Calculated properties

## MoO3-II, Cd substituting for Mo, on 1 of 8 sublattice sites
optB86b-vdW results
net spin moment of the cell: 4 μB
largest spin moment on one atom: 1.265 μB

## Ge1 S3 Sn1 [P21/c, no. 14], two-dimensional crystal, 1L
sX-LDA results
ionization potential: 6.11 eV

## Ag1 O8 P3(110) surface [C2/m, no. 12], t_film = 8.2 Å
HISS results
ionization potential: 8.17 eV

## Rb2NaAsF6 [Fm-3m], Mg substituting for Na, 1 in 4
DFT (r2SCAN) results
net spin moment of the cell: 1 μB
largest spin moment on one atom: 0.124 μB

## C8 Nb1 Ta7 [P2/m, no. 10], neutral Ta-site vacancy (site 3 of 5), pure-element reservoirs, 32-atom supercell
PET-OMat-S (machine-learned potential) results
formation energy: 3.84 eV

## Bi1 S6 Sb3 [P21/m, no. 11], Ge substituting for Sb (site 1 of 3), on 1 of 12 sublattice sites
MACE-MPA-0 (machine-learned potential) results
substitution energy: 0.13 eV

## Al1 Co1 Fe4 [P4/mmm, no. 123]
r2SCAN+rVV10 results
remark: doubtful: it includes the strain energy of another functional's geometry
formation energy: -0.13 eV/atom

## eta-carbide-type Ti4Cu2O, Ta substituting for Cu, on 1 of 8 sublattice sites
DFT (PBEsol) results
density of states within about 0.4 eV of the Fermi level: 0.892 states/eV per atom
net spin moment of the cell: 0.000 μB
largest spin moment on one atom: 0.000 μB

## Co2 Ni1 Ru1 [P4/mmm, no. 123]
PBEsol+DMFT results
largest lasting moment of a d shell in the paramagnet: 0.859 μB
largest instantaneous moment of a d shell: 1.661 μB

## Pb5 S1 Se2 Te2(100) surface [Immm, no. 71], t_film = 8.8 Å
DFT (PBEsol) results
surface energy: 0.29 J/m2

## Cu1 O1 P1 U1(100) surface [P4/nmm, no. 129], t_film = 7.4 Å
DFT (PBEsol) results
surface energy: 1.60 J/m2

## Mn1 Zn1 Zr2 [P4/mmm, no. 123], neutral Zn-site vacancy, pure-element reservoirs, 32-atom supercell
DFT (r2SCAN) results
formation energy: 1.57 eV

## A15 Cr3Ge
DFT-LDA results
density of states within about 0.4 eV of the Fermi level: 0.727 states/eV per atom

## Co2AlGe [P4/mmm], neutral Ge vacancy, 32-atom cell
TM results
density of states within about 0.4 eV of the Fermi level: 0.487 states/eV per atom

## Ni2InBi [P-6m2]
DFT (r2SCAN) results
density of states within about 0.4 eV of the Fermi level: 0.602 states/eV per atom

## Bi5 Pt1 Sr8 [I-4, no. 82], neutral Bi-site vacancy (site 1 of 2), periodic cell with 28 atoms
r2SCAN+SOC results
density of states within about 0.4 eV of the Fermi level: 0.253 states/eV per atom

## Pt6Zn8Al [R-3]
DFT (r2SCAN) results
formation energy: -0.53 eV/atom

## InCu3Au4Sn4 [C2/m]
GAM results
remark: doubtful: it includes the strain energy of another functional's geometry
formation energy: 0.02 eV/atom

## CsRbHgF6 [P3m1], neutral H interstitial, 27-atom cell
r2SCAN+SOC results
remark: doubtful: the cells may differ in a second way, such as a distortion that only some of them made, so their differences needn't come from the stated change
density of states within about 0.4 eV of the Fermi level: 0.442 states/eV per atom

## Au5 Bi1 Cu1 [P4/mmm, no. 123], Ag substituting for Cu, on 1 of 4 sublattice sites
rMS-RPBEl results
density of states within about 0.4 eV of the Fermi level: 0.358 states/eV per atom

## Ti2CoNi2Si4 [P3m1], neutral Ni vacancy (next to 5 Si and 3 Ti), 36-atom cell, from the pure elements
MACE-MPA-0 (machine-learned potential) results
formation energy: 2.01 eV

## Ga1 S1 [R-3m, no. 166], Si substituting for S, on 1 of 14 sublattice sites
r2SCAN+rVV10 results
lattice constant a: 3.635 Å
lattice constant c: 22.76 Å
mean distance from the doped site to its 3 nearest neighbours: 2.325 Å
change in volume per atom: 0.445 %

## B2 Ge1 Rh5 Sc2 [P4/mbm, no. 127]
rev-vdW-DF2 results
density of states within about 0.4 eV of the Fermi level: 0.274 states/eV per atom

## Al1 Ca1 Pt1, slab cut parallel to the (100) plane, ~7 Å thick, outermost Al replaced by Ga
DFT-LDA results
density of states within about 0.2 eV of the Fermi level: 0.435 states/eV per atom